Computed values

r2SCAN+rVV10 run on monoclinic Ba₂SnTe₄ (space group No. 11) finished: volume = 39.5 Å³ per atom
DFT (r2SCAN) run on monoclinic neptunium pentoxide (space group No. 15) finished: nearest neighbours (Np–O) = 1.87 Å
DFT (r2SCAN) run on Hf4GeP (space group P4/mcc) finished: mean Bader charge (Hf) = 0.81 e, mean Bader charge (Ge) = -1.56 e, mean Bader charge (P) = -1.69 e
DFT (r2SCAN) run on monoclinic La₂PdPtSn₄ (space group No. 6) finished: mean Bader charge (La) = 1.54 e, mean Bader charge (Pd) = -1.05 e, mean Bader charge (Pt) = -1.49 e, mean Bader charge (Sn) = -0.13 e
r2SCAN shifted to the HSE06 gap run on monoclinic YAg₃Sc₂Se₆ (space group No. 12) finished: calculated onset above band gap = 0.51 eV, onset of direct absorption at 10 per μm = 2.82 eV, direct absorption at 589 nm = 0.00 per μm, efficiency of an ideal solar cell 0.5 μm thick by direct absorption = 9.0 %
DFT (r2SCAN) run on tetragonal Ca₅Si₂Bi (space group No. 140) finished: bulk modulus = 42 GPa
r2SCAN shifted to the HSE06 gap run on monoclinic Ca₃SiN₃H (space group No. 15) finished: refractive index at 589 nm (at 22° from a) = 2.17, refractive index at 589 nm (at 20° from c) = 2.21, refractive index at 589 nm (along b) = 2.23
r2SCAN+rVV10 run on orthorhombic tin(II) bromide (space group No. 62) finished: electrons per atom (filled shells, Sn 5s) = 1.9, band centre from the valence band top (filled shells, Sn 5s) = -4.85 eV, electrons per atom (filled shells, Sn 5p) = 1.5, electrons per atom (filled shells, Br 4p) = 5.3, band centre from the valence band top (filled shells, Br 4p) = -2.12 eV